Q: What does HSE06 give for AgCu3Pb2Te6 (P1)?
A: The density of electronic states g(E) within roughly 0.4 eV on either side of the Fermi level is 0.317 states/eV per atom.

Q: What does PBEsol give for a neutral La vacancy (V_La) (next to 3 Pd) in La8Pd5Pt (I-4) (28-atom cell)?
A: The density of electronic states g(E) within roughly 0.4 eV on either side of the Fermi level is 0.903 states/eV per atom.

Q: What does HSE06 give for a neutral vanadium vacancy (Vac_V) in SV (P-6m2) (36-atom cell)?
A: The density of electronic states g(E) within roughly 0.4 eV on either side of the Fermi level is 0.500 states/eV per atom.

Task: estimate the r2SCAN result for a substitutional O impurity at the F site (O_F) in AgF6Pt (P-31c) (2.78% O).
Answer: density of electronic states g(E) within roughly 0.4 eV on either side of the Fermi level 0.596 states/eV per atom

Task: estimate the HSE06 result for a substitutional Li impurity at the Al site (Li_Al) (site 1 of 2) in D022 Al3Ti (I4/mmm) (1 in 27).
Answer: density of electronic states g(E) within roughly 0.4 eV on either side of the Fermi level 0.394 states/eV per atom

Q: What does LDA give for a neutral In vacancy (V_In) (12-fold site) in In3MoZr4 (P4/mmm) (32-atom cell)?
A: The density of electronic states g(E) within roughly 0.4 eV on either side of the Fermi level is 0.674 states/eV per atom.

Task: estimate the LDA result for a substitutional Pt impurity at the Au site (Pt_Au) in Au2InNi (P4/mmm) (1 in 16).
Answer: density of electronic states g(E) within roughly 0.4 eV on either side of the Fermi level 0.467 states/eV per atom

Task: estimate the r2SCAN+SOC result for ordered Ta0.5Nb0.5C (P-6m2) (remark: doubtful: the k-mesh, or the interpolation on it, may be too coarse).
Answer: density of electronic states g(E) within roughly 0.4 eV on either side of the Fermi level 0.367 states/eV per atom

Task: estimate the PBEsol result for Zn substituting for Ga in Nb2GaN (P63/mmc) (25% Zn).
Answer: density of electronic states g(E) within roughly 0.4 eV on either side of the Fermi level 0.482 states/eV per atom

Q: What does r2SCAN give for a neutral N interstitial (N_i) in HfN6V2Zr3 (P-1) (24-atom cell)?
A: The density of electronic states g(E) within roughly 0.4 eV on either side of the Fermi level is 0.325 states/eV per atom.

Q: What does PBEsol give for a neutral O interstitial (O_i) in GaSrZn3 (I4mm) (25-atom cell)?
A: The density of electronic states g(E) within roughly 0.4 eV on either side of the Fermi level is 0.348 states/eV per atom.

Task: estimate the v2-sregTM result for As2Nb5P4Ta (Cm).
Answer: density of electronic states g(E) within roughly 0.4 eV on either side of the Fermi level 0.242 states/eV per atom

Task: estimate the r2SCAN+SOC result for a neutral Pd vacancy in SrPd2Zn (C2/m) (36-atom cell).
Answer: density of electronic states g(E) within roughly 0.4 eV on either side of the Fermi level 0.338 states/eV per atom

Task: estimate the optB86b-vdW result for a substitutional Li impurity at the Zn site (Li_Zn) in CNi3Zn (Pm-3m) (1 in 8).
Answer: density of electronic states g(E) within roughly 0.4 eV on either side of the Fermi level 0.610 states/eV per atom

Task: estimate the PBEsol result for ordered Sn0.5Ge2.5C (P1).
Answer: density of electronic states g(E) within roughly 0.4 eV on either side of the Fermi level 0.076 states/eV per atom

Q: What does PBEsol give for a substitutional W impurity at the Ru site (W_Ru) in marcasite-type N2Ru (1 in 8)?
A: The density of electronic states g(E) within roughly 0.4 eV on either side of the Fermi level is 0.371 states/eV per atom.

Q: What does WC give for a neutral Au vacancy (V_Au) (6-fold site) in Au8In3La3 (C2/m) (28-atom cell)?
A: The density of electronic states g(E) within roughly 0.4 eV on either side of the Fermi level is 0.558 states/eV per atom.

Q: What does PBEsol give for neutral antisite Ca on the Au sublattice (Ca_Au) in AuBiCa (R-3m) (24-atom cell)?
A: The density of electronic states g(E) within roughly 0.4 eV on either side of the Fermi level is 0.267 states/eV per atom.

When VPt3 (phase not stated) is measured, the ordered moment is 1 μB (for V, 1.7 K, atomically ordered).
Task: estimate the HSE06 result for VPt3 (Pm-3m).
Answer: density of electronic states g(E) within roughly 0.4 eV on either side of the Fermi level 0.462 states/eV per atom, degree of spin polarisation around E_F 33.79 % and maximum atom-resolved spin moment 1.907 Bohr magnetons

Task: estimate the HSE06 result for BaPtPd2Ga4 (R-3m).
Answer: density of electronic states g(E) within roughly 0.4 eV on either side of the Fermi level 0.292 states/eV per atom

Q: What does PBEsol give for a neutral C interstitial in HfTa2Nb2C5 (C2/m) (30-atom cell)?
A: The density of electronic states g(E) within roughly 0.4 eV on either side of the Fermi level is 0.302 states/eV per atom.

Task: estimate the LDA+SOC result for Nb5Se2 (I4/mmm).
Answer: density of electronic states g(E) within roughly 0.4 eV on either side of the Fermi level 0.744 states/eV per atom

Task: estimate the PBEsol result for a neutral Sn-on-Au antisite in Ni5AuSn2 (Ama2) (48-atom cell).
Answer: density of electronic states g(E) within roughly 0.4 eV on either side of the Fermi level 0.662 states/eV per atom

Task: estimate the PBEsol result for Al3Ca2Pt (R-3m).
Answer: density of electronic states g(E) within roughly 0.4 eV on either side of the Fermi level 0.466 states/eV per atom, VRH shear modulus G 53.14 GPa, E_Hill 131.0 GPa, elastic tensor component C11 148.4 GPa, elastic tensor component C12 44.37 GPa and elastic tensor component C13 45.95 GPa